First-principles data

Task: estimate the DFT-r2SCAN result for MgBr2 [P-31m, No. 162].
Answer: bulk modulus K 40 GPa

Q: What does DFT-r2SCAN give for MoO3 [P2_1, No. 4]?
A: The bulk modulus K is 95 GPa.

Q: What does r²SCAN+U+rVV10 give for Lu2V2Si3O12 [I4_1/acd, No. 142]?
A: The bulk modulus K is 172 GPa.

Task: estimate the r²SCAN+rVV10 result for CdSnAs2 [Pbam, No. 55].
Answer: bulk modulus K 33 GPa

Q: What does DFT-r2SCAN give for TaPt6Cu2 [P-31m, No. 162]?
A: The bulk modulus K is 233 GPa.

Q: What does DFT-r2SCAN give for Hf12Re5Os4Au5 [Cmmm]?
A: The bulk modulus K is 204 GPa.

Task: estimate the r²SCAN+rVV10 result for Ag3VS4 [Pmn2_1, No. 31].
Answer: bulk modulus K 49 GPa

Task: estimate the DFT-PBEsol result for V3Cu4 [Fmmm, No. 69].
Answer: bulk modulus K 180 GPa

Q: What does r²SCAN+rVV10 give for OsRe2I9 [P2_1/m, No. 11]?
A: The bulk modulus K is 14 GPa.

Q: What does DFT-r2SCAN give for Ti4MoSi4 [P4_12_12, No. 92]?
A: The bulk modulus K is 170 GPa.

Q: What does DFT-r2SCAN give for CuF3 [R-3c, No. 167]?
A: The bulk modulus K is 49 GPa.

Task: estimate the r²SCAN+rVV10 result for Ta8InTe [P4_2/m, No. 84].
Answer: bulk modulus K 193 GPa